Task: estimate the r2SCAN meta-GGA result for triclinic HfTi3Ta [P-1].
Answer: formation energy 0.08 eV per atom

Q: What does r2SCAN meta-GGA give for K2CdPt2O6 [C2/m]?
A: The formation energy is -1.13 eV per atom.

Q: What does r2SCAN meta-GGA give for triclinic PbBiF5 [P1]?
A: The formation energy is -2.56 eV per atom.

Task: estimate the r2SCAN meta-GGA result for tetragonal La2YCoSn [P4/mmm].
Answer: formation energy -0.44 eV per atom

Q: What does r2SCAN+rVV10 give for monoclinic Cs6Au2I3Cl [C2/m]?
A: The formation energy is -1.33 eV per atom.

Q: What does r2SCAN meta-GGA give for Chevrel phase CdMo6Se8?
A: The formation energy is -0.59 eV per atom.

Task: estimate the r2SCAN meta-GGA result for cubic Gd4RhCd [F-43m].
Answer: formation energy -0.46 eV per atom

Q: What does r2SCAN meta-GGA give for triclinic Pb2RhF8 [P-1]?
A: The formation energy is -2.21 eV per atom.

Q: What does r2SCAN+rVV10 give for antifluorite Rb2O?
A: The formation energy is -1.12 eV per atom.
Measurements on it find a formation enthalpy of -339 kJ/mol (298 K).

Task: estimate the r2SCAN meta-GGA result for tetragonal Ti4AgZn5 [P4/mmm].
Answer: formation energy -0.22 eV per atom

Q: What does r2SCAN+rVV10 give for triclinic C14H10N4O4 [P-1]?
A: The formation energy is -0.19 eV per atom.

Q: What does r2SCAN+rVV10 give for Na8Bi2Te [Immm]?
A: The formation energy is -0.64 eV per atom.

Q: What does r2SCAN meta-GGA give for rhombohedral Ba6PtS [R-3]?
A: The formation energy is -0.81 eV per atom.

Task: estimate the r2SCAN meta-GGA result for Y3ScC2Se2 [P3m1].
Answer: formation energy -1.37 eV per atom

Q: What does r2SCAN meta-GGA give for USeF [P-6m2]?
A: The formation energy is -2.73 eV per atom.

Q: What does r2SCAN meta-GGA give for Hf2ZrGa2 [P4/mbm]?
A: The formation energy is -0.53 eV per atom.

Q: What does r2SCAN+U give for Ba4Ta3VO12 [Im-3m]?
A: The formation energy is -3.26 eV per atom.

Q: What does r2SCAN+rVV10 give for trigonal Cs3BaMg2Br9 [P-3m1]?
A: The formation energy is -2.00 eV per atom.

Q: What does r2SCAN+rVV10 give for monoclinic C8H3BrO4Zn [P21/c]?
A: The formation energy is -0.50 eV per atom.

Task: estimate the r2SCAN meta-GGA result for Mg2NbIr [F-43m].
Answer: formation energy -0.33 eV per atom

Q: What does r2SCAN meta-GGA give for orthorhombic ordered CaGa0.25Al0.75 [Pmm2]?
A: The formation energy is -0.33 eV per atom.

Q: What does r2SCAN+rVV10 give for monoclinic Sn4SBr6 [C2/m]?
A: The formation energy is -0.76 eV per atom.

Task: estimate the r2SCAN+rVV10 result for rhombohedral Ba2NAt [R-3m].
Answer: formation energy -1.20 eV per atom

Q: What does r2SCAN meta-GGA give for Ca3Pd2Al2 [Pbcm]?
A: The formation energy is -0.66 eV per atom.

Task: estimate the r2SCAN+rVV10 result for orthorhombic BaAu2SiSe4 [I222].
Answer: formation energy -0.84 eV per atom

Task: estimate the r2SCAN meta-GGA result for tetragonal Ba2RhH5 [I4mm].
Answer: formation energy -0.64 eV per atom

Q: What does r2SCAN meta-GGA give for hexagonal TiCr [P63/mmc]?
A: The formation energy is 0.16 eV per atom.

Q: What does r2SCAN+rVV10 give for orthorhombic NbRhSe4 [Pmn21]?
A: The formation energy is -0.79 eV per atom.

Task: estimate the r2SCAN+rVV10 result for trigonal Nd2H2I3Br [P3m1].
Answer: formation energy -1.52 eV per atom

Task: estimate the r2SCAN+rVV10 result for orthorhombic YTeBr [Pmmn].
Answer: formation energy -1.87 eV per atom

Q: What does r2SCAN+U give for monoclinic Na3NiIn2O6 [C2/m]?
A: The formation energy is -1.72 eV per atom.

Task: estimate the r2SCAN meta-GGA result for rhombohedral Nd(HCO2)3 [R3m].
Answer: formation energy -1.54 eV per atom